Calculated properties

Ge on C's site next to a vacancy of C in C [Fd-3m] (charge 0, spin 1, about D3d symmetry, nucleus: C with 4 C at 1.53 to 1.56 Å, 1.53 Å from the atom with the most spin, mean of 6 alike) was studied in DD-PBE0 on HSE06 geometries, where its isotropic ¹³C hyperfine coupling a equals -4.08 MHz, its axial ¹³C hyperfine coupling b (A∥ = a + 2b) equals 0.46 MHz and its net spin on the atom (in its Voronoi cell) equals -0.001 electrons.